{"compound": "AuCu3Li4", "space_group": "P4/mmm", "method": "SG4", "formation energy [eV per atom]": -0.09}
{"compound": "AlIn3NP3", "space_group": "Cm", "method": "LDA", "remark": "doubtful: it includes the strain energy of another functional's geometry", "formation energy [eV per atom]": -0.23}
{"compound": "YHfCu", "space_group": "P4/nmm", "method": "optB88-vdW", "formation energy [eV per atom]": -0.15}
{"compound": "InLi2Se4Y", "space_group": "P2/m", "method": "r²SCAN+D3(BJ)", "remark": "doubtful: it includes the strain energy of another functional's geometry", "formation energy [eV per atom]": -1.48}
{"compound": "C6NbSi5", "space_group": "P3m1", "method": "r²SCAN", "formation energy [eV per atom]": -0.20}
{"compound": "Ir2NbV", "space_group": "P4/mmm", "method": "r²SCAN", "formation energy [eV per atom]": -0.59}
{"compound": "Ga2SiSe", "space_group": "I-42d", "method": "PET-MAD-S 1.6+D3(BJ) (machine-learned potential)", "formation energy [eV per atom]": -0.28}
{"compound": "InN6Sc2Y3", "space_group": "C2/m", "method": "HSE", "formation energy [eV per atom]": -1.51}
{"compound": "CuHf2NZr", "space_group": "P4/mmm", "method": "r²SCAN+SOC", "formation energy [eV per atom]": -0.76}
{"compound": "KLiS", "space_group": "P-6m2", "method": "GGA-PBEsol", "formation energy [eV per atom]": -1.18}
{"compound": "Mg2HgN2", "space_group": "I4/mmm", "method": "HSE", "formation energy [eV per atom]": -0.23}
{"compound": "ordered MgPbSe1.5Te0.5", "space_group": "Cm", "method": "GGA-PBEsol", "formation energy [eV per atom]": -0.76}
{"compound": "CaN2Sn", "space_group": "I-42d", "method": "GGA-PBEsol", "formation energy [eV per atom]": -0.54}
{"compound": "Mg4ZnCdSe6", "space_group": "P1", "method": "MACE-MPA-0+D3(BJ) (machine-learned potential)", "formation energy [eV per atom]": -1.04}
{"compound": "AuC2Rb", "space_group": "P4_2/mmc", "method": "GGA-PBEsol", "formation energy [eV per atom]": 0.29}
{"compound": "O6SbSr2Y", "space_group": "C2/m", "method": "optB88-vdW", "formation energy [eV per atom]": -3.06}
{"compound": "GeTiZr", "space_group": "P4/nmm", "method": "PET-OMat-S (machine-learned potential)", "formation energy [eV per atom]": -0.75}
{"compound": "HgSe5Sn4", "space_group": "I4/m", "method": "GGA-PBEsol", "formation energy [eV per atom]": -0.37}
{"compound": "AgBa2F8La", "space_group": "I4/mmm", "method": "r²SCAN+D4", "formation energy [eV per atom]": -3.77}
{"compound": "Pt3InSb", "space_group": "P-6m2", "method": "WC", "formation energy [eV per atom]": -0.26}
{"compound": "KLi2BP2", "space_group": "I4/mmm", "method": "PET-OMat-S (machine-learned potential)", "formation energy [eV per atom]": -0.49}
{"compound": "ordered MgP0.5As1.5", "space_group": "Cmc2_1", "method": "HSE", "formation energy [eV per atom]": -0.32}
{"compound": "AsNiRh", "space_group": "F-43m", "method": "r²SCAN", "formation energy [eV per atom]": -0.35}
{"compound": "GeSSe", "space_group": "P2/m", "method": "LDA", "remark": "doubtful: it includes the strain energy of another functional's geometry", "formation energy [eV per atom]": -0.25}